DFT results

[ωB97X-D3(BJ)] gas-phase addition of Si₂H₆ to Nb((CH₃)₃CN)(N(CH₃)₂)3 to give Nb(SiH₃NC(CH₃)₃)(N(CH₃)₂)3(SiH₃) (with Si₂H₆ as the second reactant): Hirshfeld atomic charge q(Nb) in the product = 0.71 e, q(Si) at the reaction center of the product molecule (Hirshfeld) = 0.29 e